Calculated properties

* Mn2AlGe in I4mm, -1% uniaxial strain along [110]: PBEsol (remark: doubtful: the average over energy may be far from the value at the Fermi level itself, and can even change the other way) density of states N(E) averaged over approximately EF ± 0.2 eV 0.625 states/eV per atom
* orthorhombic RuRh2Zn in Cmmm: r2SCAN density of states N(E) averaged over approximately EF ± 0.2 eV 1.008 states/eV per atom, Fermi-surface average of vF 3.882 10⁵ m/s, G_VRH 99.20 GPa, E_VRH 262.4 GPa, ν (Hill average) 0.323, polycrystalline longitudinal elastic wave velocity vl 5.775 km s⁻¹
* φ-AgIn2: PBEsol density of states N(E) averaged over approximately EF ± 0.2 eV 0.399 states/eV per atom, direction-averaged Drude plasma frequency 8.056 eV, basal-plane Drude plasma energy ħω_p 8.164 eV, unscreened plasma frequency along c 7.836 eV, directionally averaged resistivity–mean free path product 9.567 10⁻¹⁶ Ω m², basal-plane resistivity scaling figure of merit (ρ0λ) 9.412 10⁻¹⁶ Ω m²
* rhombohedral Zr2InC in R-3m: TM density of states N(E) averaged over approximately EF ± 0.2 eV 0.282 states/eV per atom, Fermi-surface average of vF 5.402 10⁵ m/s
* tetragonal NbAs in P4/nmm: HSE06 density of states N(E) averaged over approximately EF ± 0.2 eV 0.331 states/eV per atom, Fermi-surface average of vF 4.137 10⁵ m/s
* tetragonal BaNiPF in P4/nmm, +1.6% biaxial strain in the (001) plane, other dimensions held: HISS density of states N(E) averaged over approximately EF ± 0.2 eV 0.264 states/eV per atom
* L12 Pt3Sn in Pm-3m, +1% biaxial strain in the (001) plane: rev-vdW-DF2 density of states N(E) averaged over approximately EF ± 0.2 eV 0.323 states/eV per atom, Fermi-surface average of vF 3.005 10⁵ m/s, elastic strain energy 2.221 meV atom⁻¹, direction-averaged in-plane stress σip (positive for tension) 2.048 GPa
* tetragonal MgTaN2 in I41/amd: TM density of states N(E) averaged over approximately EF ± 0.2 eV 0.211 states/eV per atom
* monoclinic HfZr2S2Se2Te2 in Cm, +1.2% biaxial strain in the (001) plane: r²SCAN+D3(BJ) density of states N(E) averaged over approximately EF ± 0.2 eV 0.075 states/eV per atom, elastic strain energy 1.493 meV atom⁻¹, direction-averaged in-plane stress σip (positive for tension) 0.736 GPa
* orthorhombic TiNbRu3Ga in Amm2, +3% uniaxial strain along [001]: r2SCAN density of states N(E) averaged over approximately EF ± 0.2 eV 0.171 states/eV per atom, elastic strain energy 10.79 meV atom⁻¹, applied uniaxial stress (σ > 0 for tension) 7.908 GPa
* orthorhombic VIr: SG4 density of states N(E) averaged over approximately EF ± 0.2 eV 0.678 states/eV per atom, Fermi-surface average of vF 2.733 10⁵ m/s
* Ba2Cu3Al in Cm: TM density of states N(E) averaged over approximately EF ± 0.2 eV 0.696 states/eV per atom